Formula & Case & Theory & Remark & Result \\
\hline
amorphous indium gallium oxide with an atomic In:Ga ratio of 1:5 & In atom (bonded to 6 O; to 5 O without the defect; 3.28 Å from the defect) at an O vacancy holding one H (charge +1; as H on metal; the missing O was bonded to 1 In and 2 Ga; nearest metals Ga at 1.7 Å, In at 2.1 Å, Ga at 2.3 Å, Ga at 3.2 Å and Ga at 3.4 Å) & r2SCAN & such values missed their lab check, which had only other elements; a learned potential made the glass & ¹¹⁵In nuclear quadrupole coupling constant (C_Q) 150 MHz; quadrupolar asymmetry parameter ηQ 0.80 \\
amorphous In-Ga-Zn oxide (In:Ga:Zn = 1:4:1) & O atom (neighbours Ga at 1.85 Å (which has 4 O), Zn at 1.98 Å (4 O), In at 2.11 Å (6 O); 2.54 Å from the defect) at an O vacancy holding one H (charge +1; as H on metal; the missing O was bonded to 2 Ga and 1 Zn; nearest metals Ga at 1.9 Å, Ga at 1.9 Å, Zn at 2.3 Å, Zn at 3.6 Å and Zn at 3.7 Å) & r2SCAN & such values missed their lab check; a learned potential made the glass & ¹⁷O quadrupole coupling constant (C_Q) 4.77 MHz; quadrupolar asymmetry parameter ηQ 0.84 \\
pristine α-Al₂O₃(11̄02) & ordered monolayer of the amine C4H11N (R-NH2 → RNH2*, R = butyl), molecules packed at 4.11 per nm², 1 to a cell & r²SCAN+rVV10 on rev-vdW-DF2 geometries & this kind of calculation missed its lab check; such changes were mostly too negative & vacuum level shift ΔE_vac on coating, excluding band bending -2.23 eV \\
surface reaction MoO₂F₂_ads → MoOF₂_ads + O_ads on Mo(110) with 14.3 × 10¹⁴ cm⁻² of preadsorbed Al & lateral cell area: 1.12 nm² & r²SCAN+rVV10//rev-vdW-DF2 & the same calculation in rev-vdW-DF2 missed its lab check on clean surfaces' barriers & transition-state level on the energy profile, with the gas-phase reactant as zero -3.37 eV \\